CCSD(T)//ωB97X-D3(BJ) predicts that the gas-phase dissociative electron attachment e⁻ + AlMe3(AsH3) → AlMe2(AsH3) + CH3⁻ (remark: not checked against measurements) has a 0 K thermochemical threshold energy of 3.51 eV.